Computed values

aluminium nitride (AlN), Ca_Al, charge 0, spin 1/2, about Cs symmetry, nucleus: Al with 4 N at 1.88 to 1.90 Å, 3.28 Å from the atom with the most spin, mean of 2 alike / DD-PBE0 on HSE06 geometries (remark: the isotropic part lacks core polarization) / isotropic ²⁷Al hyperfine coupling a 0.37 MHz / axial ²⁷Al hyperfine coupling b (A∥ = a + 2b) 0.51 MHz
sapphire (aluminum(III) oxide), (V_O + Zn_Al) complex, charge +2, spin 1/2, about C1 symmetry, nucleus: Al with 6 O at 1.84 to 2.00 Å, 1.87 Å from the atom with the most spin / HSE06 (remark: the isotropic part lacks core polarization) / isotropic ²⁷Al hyperfine coupling a -11.3 MHz / axial ²⁷Al hyperfine coupling b (A∥ = a + 2b) -0.43 MHz